amorphous In-Zn oxide (In:Zn = 1:2), Zn atom (neighbours O at 1.90, 1.91 and 1.93 Å; nearest metal Zn at 2.97 Å; 2.21 Å from the defect) at an O vacancy (charge +2; the missing O was bonded to 3 In and 1 Zn; nearest metals In at 2.2 Å, Zn at 2.2 Å, In at 2.5 Å, In at 2.5 Å and Zn at 3.2 Å)
functional: DFT-r2SCAN
remark: not checked against measurements; a learned potential made the glass; includes a lasting rearrangement of the glass; without the cell's charged background, about 0.2 eV higher per unit of positive charge; with the core hole its sign may differ
initial-state Zn 1s binding-energy shift (relative to its element's mean in the defect-free film): 0.91 eV
initial-state Zn 1s binding-energy shift (relative to the same atom without the defect): 1.01 eV

amorphous Ga-Zn oxide (Ga:Zn = 1:5), Zn atom (bonded to 4 O; 2.92 Å from the defect) at an O vacancy holding one H (charge +1; as H on metal; the missing O was bonded to 5 Zn; nearest metals Zn at 2.1 Å, Zn at 2.1 Å, Zn at 2.4 Å, Zn at 2.4 Å and Zn at 2.8 Å)
functional: DFT-r2SCAN
remark: not checked against measurements; a learned potential made the glass; without the cell's charged background, about 0.2 eV higher per unit of positive charge; with the core hole its sign may differ
initial-state Zn 1s binding-energy shift (relative to its element's mean in the defect-free film): -0.40 eV
initial-state Zn 1s binding-energy shift (relative to the same atom without the defect): 0.07 eV

amorphous oxide of In and Zn in the atomic ratio 1:5, Zn atom (bonded to 4 O; 3.73 Å from the defect) at an O vacancy (charge +2; the missing O was bonded to 4 Zn; nearest metals Zn at 1.9 Å, Zn at 2.2 Å, Zn at 2.5 Å, Zn at 2.5 Å and Zn at 3.3 Å)
functional: DFT-r2SCAN
remark: not checked against measurements; a learned potential made the glass; without the cell's charged background, about 0.2 eV higher per unit of positive charge; with the core hole its sign may differ
initial-state Zn 1s binding-energy shift (relative to its element's mean in the defect-free film): 0.07 eV
initial-state Zn 1s binding-energy shift (relative to the same atom without the defect): -0.09 eV

a-In–Ga–Zn–O with cation ratio In:Ga:Zn = 1:3:6, Zn atom (bonded to 4 O; 3.71 Å from the defect) at interstitial H (charge -1; as H on metal; nearest metals Zn at 1.7 Å, Zn at 1.7 Å, Zn at 3.1 Å, Zn at 3.1 Å and Zn at 3.3 Å)
functional: DFT-r2SCAN
remark: not checked against measurements; a learned potential made the glass; usually not the lowest form at this charge; without the cell's charged background, about 0.2 eV higher per unit of positive charge; with the core hole its sign may differ
initial-state Zn 1s binding-energy shift (relative to its element's mean in the defect-free film): -0.27 eV
initial-state Zn 1s binding-energy shift (relative to the same atom without the defect): -0.06 eV